DFT results

La2Pt3ZnSi4 in P-4m2
functional: r²SCAN
Fermi-level DOS projected onto La 5d orbitals (per eV per La atom): 0.51
Fermi-level DOS projected onto La 4f orbitals (per eV per La atom): 0.088
Fermi-level DOS projected onto Pt 5d orbitals (per eV per Pt atom): 0.18
Fermi-level DOS projected onto Zn 3d orbitals (per eV per Zn atom): 0.014
Fermi-level DOS projected onto Si 3p orbitals (per eV per Si atom): 0.28

HfCuSi in I4/mmm
functional: r²SCAN
Fermi-level DOS projected onto Hf 5d orbitals (per eV per Hf atom): 0.51
Fermi-level DOS projected onto Cu 3d orbitals (per eV per Cu atom): 0.093
Fermi-level DOS projected onto Si 3p orbitals (per eV per Si atom): 0.13

Sc2Rh3Si in P6_3/mmc
functional: r²SCAN
Fermi-level DOS projected onto Sc 3d orbitals (per eV per Sc atom): 0.40
Fermi-level DOS projected onto Rh 4d orbitals (per eV per Rh atom): 0.42
Fermi-level DOS projected onto Si 3p orbitals (per eV per Si atom): 0.43

Mg5Pd in P-62m
functional: r²SCAN
Fermi-level DOS projected onto Pd 4d orbitals (per eV per Pd atom): 0.12

PtAg15 in P-6m2
functional: r²SCAN
Fermi-level DOS projected onto Pt 5d orbitals (per eV per Pt atom): 0.32
Fermi-level DOS projected onto Ag 4d orbitals (per eV per Ag atom): 0.042

SrPt8P2 in C2/m
functional: r²SCAN
Fermi-level DOS projected onto Sr 4d orbitals (per eV per Sr atom): 0.15
Fermi-level DOS projected onto Pt 5d orbitals (per eV per Pt atom): 0.42
Fermi-level DOS projected onto P 3p orbitals (per eV per P atom): 0.23

BaZnAl in Cmcm
functional: r2SCAN+rVV10
Fermi-level DOS projected onto Ba 5d orbitals (per eV per Ba atom): 0.68
Fermi-level DOS projected onto Zn 3d orbitals (per eV per Zn atom): 0.012
Fermi-level DOS projected onto Al 3p orbitals (per eV per Al atom): 0.36

full-Heusler Ir2MnAl
functional: r²SCAN
Fermi-level DOS projected onto Ir 5d orbitals (per eV per Ir atom): 0.57
Fermi-level DOS projected onto Mn 3d orbitals (per eV per Mn atom): 0.38
Fermi-level DOS projected onto Al 3p orbitals (per eV per Al atom): 0.11

TiRhPdGa in I-4m2
functional: r²SCAN
Fermi-level DOS projected onto Ti 3d orbitals (per eV per Ti atom): 0.40
Fermi-level DOS projected onto Rh 4d orbitals (per eV per Rh atom): 0.16
Fermi-level DOS projected onto Pd 4d orbitals (per eV per Pd atom): 0.13
Fermi-level DOS projected onto Ga 4s orbitals (per eV per Ga atom): 0.004
Fermi-level DOS projected onto Ga 4p orbitals (per eV per Ga atom): 0.15

La6Bi3AsTe2 in C2/m
functional: r2SCAN+rVV10
Fermi-level DOS projected onto Te 5s orbitals (per eV per Te atom): 0.003
Fermi-level DOS projected onto Te 5p orbitals (per eV per Te atom): 0.056

Sc6MgAg5 in Immm
functional: r²SCAN
Fermi-level DOS projected onto Sc 3d orbitals (per eV per Sc atom): 0.94
Fermi-level DOS projected onto Ag 4d orbitals (per eV per Ag atom): 0.061

Ag2InF6 in P2_1/c
functional: r²SCAN
Fermi-level DOS projected onto Ag 4d orbitals (per eV per Ag atom): 0.64
Fermi-level DOS projected onto In 5s orbitals (per eV per In atom): 0.001
Fermi-level DOS projected onto In 5p orbitals (per eV per In atom): 0.011
Fermi-level DOS projected onto F 2p orbitals (per eV per F atom): 0.089